Calculated properties

Within r²SCAN + one-dimensional multiphonon theory with HSE06 coupling, Al on Ti's site in anatase TiO2 (I41/amd) (net spin 2 μB at charge +1 and 1 μB at charge 0) (remark: the same atoms are lower as another defect; one charge would lose its carrier to a band; from an extrapolated curve; other routes probably dominate; such values missed their lab check badly, and real capture can be far faster) is found to have an electron capture cross section by direct multiphonon emission at 300 K for the defect in charge state +1 of 5.1e-23 cm². Within HISS + one-dimensional multiphonon theory with HSE06 coupling, the S–Li complex (S$_{N}$–Li$_{Ga}$) in wurtzite GaN (P6$_{3}$mc) (overall spin moment 1 μB when the defect charge is 0, 0 μB when it is -1) (remark: from an extrapolated curve; near or past the s-wave limit, so it only shows fast capture; such values missed their lab check badly, and real capture can be far faster) is found to have a σ$_{p}$ (direct multiphonon, 300 K, q = -1) of 1.4e-13 cm².